Task: estimate the r²SCAN+rVV10 on rescaled r²SCAN geometries result for phosphorus trapped by the copper vacancy in Al$_{2}$Cu (space group I4/mcm) (P coordinated by 2 Cu and 8 Al) (remark: not checked against measurements).
Answer: ZPE-uncorrected E$_{bind}$(P_i–vacancy) with attraction taken as positive 1.29 eV and vacancy trap binding energy for the phosphorus interstitial (attraction positive, r2SCAN ZPVE included) 1.31 eV